DFT results

rev-vdW-DF2 predicts that CH3CH(CH2)O on the mixed silicon/titanium-terminated Ti5Si3 (0001) surface (remark: the program warned about an electronic state; some starts fell apart, so it may be short-lived) has a d(C_ads–Si_surf), shortest of 2.02 Å, a d(C_ads–Ti_surf), shortest of 2.58 Å, a d(O_ads–Ti_surf), shortest of 2.07 Å, a length of the C–C bond in the adsorbed state of 1.52 Å and a carbon–oxygen bond length in the adsorbate of 1.45 Å.

transition-state theory on HSE06-D3(BJ)//r2SCAN+rVV10 with a ωB97M-V cluster correction predicts that the reaction O-H* + O-Al(OH)2* → (O)2Al(OH)* + H2O (condensation; following O-H* + AlMe3 → O-AlMe2* + CH4 and then O-AlMe2* + H2O → O-AlMe(OH)* + CH4 and then O-AlMe(OH)* + H2O → O-Al(OH)2* + CH4; the grafted Al is bonded to one O and one OH of the surface) on OH-functionalized amorphous SiO2 (4.1 groups/nm²) (1.45 nm² surface cell) (remark: not checked against measurements; one patch of a glass that a learned potential made; the products lie above the transition state) has a log₁₀ k at 100 °C (barrier crossing, k in s⁻¹) of 4.1, a log₁₀ k at 200 °C (barrier crossing, k in s⁻¹) of 5.8, a log₁₀ k at 300 °C (barrier crossing, k in s⁻¹) of 7.0 and a log₁₀ k at 400 °C (barrier crossing, k in s⁻¹) of 7.8.

RPBE//rev-vdW-DF2 gives MoOCl4* + Al* → MoOCl3* + AlCl* on Mo(110) (14.3 Al/nm² precoverage) (1.12 nm² surface supercell) (remark: it may split as it lands; only an estimate, as no saddle converged) an activation barrier with respect to the separately adsorbed reactants of 0.82 eV.

r2SCAN with HSE06 band edges + a polaron self-interaction correction gives a Zr-on-Al substitution (ZrAl) in ordered In0.5Al0.5P in No. 115 (remark: less sure for a partly filled d or f shell; this method missed its lab check) a charge-state transition level (0/+1) referenced to the VBM of 1.45 eV and a charge-state transition level (0/+1) under the CBM of 0.82 eV.

PBEsol on HSE06 geometries predicts that a Sr–vacancy defect pair (SrZr–VO) in baddeleyite (zirconium dioxide) (charge -1, spin 1/2, on the O site with 3 Zr at a mean 2.09 Å, about C1 symmetry, nucleus: Zr with 7 O at 2.04 to 2.29 Å, 3.53 Å from the atom with the most spin) has a Voronoi atomic spin population ρ of 0.007 electrons.

r2SCAN gives H_i in a-In-Sn-Zn-O (In:Sn:Zn = 4:1:1) (site mean, EF set to the CBM, μ = ½E(H2)) (remark: a learned potential made the glass; not checked against measurements; some of its traps are shallow in r2SCAN, and may ionise in a larger cell) a charged-state formation energy (q = -1) of 1.12 eV.

HISS gives an Au-on-Ge substitution (AuGe) in rutile germania (overall spin moment 0 μB when the defect charge is +1, 1 μB when it is 0, metastable arrangement when it is 0) (remark: such values missed their lab check) an emission bandwidth at 0 K for hole capture by a center of charge 0 of 0.67 eV.

HSE06 ΔSCF on r2SCAN+rVV10 geometries predicts that a surface Hf atom (bonded to 6 O, and to Cl of the adsorbate; 1.3 Å below the adsorbate-free surface's top heavy atom; one of 3 alike) beside the adsorbed product of the step TiCl3* → TiCl2* + Cl* (earlier: TiCl4 dissociates at its bond to Cl) on bare monoclinic-phase HfO2 (-111) substrate (adsorbate coverage of 0.76 per nm²) (remark: its lab check passed, but had no case like this; the product may have lower forms; less sure for a transition metal in a compound) has a hafnium 4f7/2 core-electron binding energy shift (ΔCEBE) from the same level in the substrate of 0.30 eV.

r2SCAN + T-matrix and Boltzmann transport predicts that a F-on-Te substitution (FTe) in sphalerite zinc telluride (charge state +1, off-center F, free-carrier scattering neglected, defect concentration 1×10²⁰ cm⁻³) (remark: this method missed its lab check on dopants that give free carriers) has an average phonon-defect relaxation rate 1/τ at 0.5 THz, mass mismatch only of 0.060 ns⁻¹, an average phonon-defect relaxation rate 1/τ at 1 THz, mass mismatch only of 1.1 ns⁻¹, an average phonon-defect relaxation rate 1/τ at 1.5 THz, mass mismatch only of 7.8 ns⁻¹ and an average phonon-defect relaxation rate 1/τ at 2 THz, mass mismatch only of 29 ns⁻¹.

LAK on r2SCAN geometries predicts that an O atom (bonded to 3 Ga at 1.86 to 1.90 Å) (the highest in coupling of 3 such) in amorphous gallium-zinc oxide (5:1 Ga:Zn) (pristine, quenched model 7) (remark: such values missed their lab check; a learned potential made the glass) has a ¹⁷O C_Q of 5.83 MHz.

HSE06 on r2SCAN geometries gives an H atom (neighbours In at 1.94 Å (which has 5 O), In at 1.97 Å (5 O); nearest O at 2.60 and 2.70 Å) at an O vacancy holding two H (charge +2; as one H on metal and a hydroxyl; the missing O was bonded to 4 In; nearest metals In at 2.1 Å, In at 2.2 Å, In at 2.5 Å, In at 2.6 Å and Ga at 3.6 Å) in amorphous indium-gallium oxide (2:1 In:Ga) (remark: such values missed their lab check, which had only other elements; a learned potential made the glass) a ²H C_Q of -0.032 MHz and a quadrupolar asymmetry of 0.87.

r2SCAN gives the 18 O atoms (those within 4 Å of the defect) at an O vacancy with one H 3.4 Å away (charge -1; as H on metal; the missing O was bonded to 4 Zn; the metals nearest to the vacant site are In at 1.8 Å, Zn at 1.9 Å, Zn at 1.9 Å, Zn at 2.7 Å and Zn at 3.1 Å) in amorphous indium-zinc oxide (1:3 In:Zn) (remark: not checked against measurements; a learned potential made the glass; it may ionize in a larger cell; metals trap two of the electrons, and in HSE06 such forms are almost never as stable as charge +1; without the cell's charged background, about 0.2 eV higher per unit of positive charge) a mean O 1s binding energy shift in the initial-state approximation, relative to the same atoms without the defect of -0.13 eV.